First-principles data

HSE06 predicts that H at an interstitial site paired with a Na-for-Mg substitution in B1 MgO (charge -1, spin 1/2, about C3v symmetry, nucleus: Mg with 6 O at 2.05 to 2.14 Å, 3.45 Å from the atom with the most spin, mean of 6 alike) (remark: this charge is never the stable one) has a ²⁵Mg NQCC of -2.67 MHz, an EFG asymmetry (Vxx − Vyy)/Vzz of 0.07 and a local spin population from Voronoi analysis of 0.001 electrons.